| formula | symmetry | system | method | remark | result |
|---|---|---|---|---|---|
| (001)-oriented intermetallic NbMo₂ surface | I4/mmm | 9.5 Å film | r²SCAN+SOC | - | average DOS within approximately ±0.2 eV of the Fermi level 1.525 states/eV per atom |
| InCrO3 | R-3 | - | HISS | - | net spin moment 0.60 Bohr magnetons per atom |
| strontium calcium tin telluride SrCaSn₂Te₄ | P2/m | neutral Sn vacancy defect (Vac_Sn) (site 1 of 2), 32-atom cell | r2SCAN | - | mean radial displacement of the defect's first coordination shell (positive outward) 0.106 angstrom; maximum host-atom displacement 0.136 angstrom |
| TeP₂O₆Cl₂ | P3̄ | - | rev-vdW-DF2 | doubtful: two programs disagree under rev-vdW-DF2 | hole conductivity effective mass (directional harmonic mean) 3.973 m₀ |
| BiCa₂SbO₆ | R3 | neutral Ca on the Sb site (Ca_Sb), 40-atom cell, from the pure elements | r2SCAN | doubtful | E_f 0.25 eV |
| ThCr2Si2-type Co₂NpSi₂ | - | Al at the Co position (Al_Co), 25% Al | LDA | not the ground state | average DOS within approximately ±0.4 eV of the Fermi level 1.699 states/eV per atom; spin polarisation of the electronic states near the Fermi level 60.40 %; total spin moment per cell 6.53 μ_B; maximum site-projected spin moment 3.209 μ_B |
| Ca3PtGa3Sn2 | P31m | Zn substituting for Sn, 1 in 6 | PBEsol | - | average DOS within approximately ±0.4 eV of the Fermi level 0.401 states/eV per atom |
| potassium aluminum oxide K₃AlO₃ | C2/m | Ge at the Al position (Ge_Al), 1 in 4 | DD-r²SCANH | - | calculated largest Eg near the Fermi energy 3.124 eV; calculated E_LUMO − E_HOMO 2.918 eV; total spin moment per cell 1 μ_B; maximum site-projected spin moment 0.134 μ_B |
| Ga2TeSe | P63mc | sheet, 2 layers | HLE16 | - | conduction-band effective mass 0.22 m₀ |
| Sn4SeSTe2 | Pm | - | RPA@r²SCAN | - | energy relative to the composition-weighted average of Sn₂STe and Sn₂SeTe in their Pmc21 forms -0.898 meV/atom |
| Sc₂Y₂As₂BiSb | Pm | - | PBEsol | - | energy relative to the composition-weighted average of ScYAsSb and ScYAsBi in their R3m forms 1.577 meV/atom |
| barium gold germanide BaAuGe | P6̄m2 | (112̄0) slab, 8.9 Å film | LDA | - | work function φ 2.95 eV |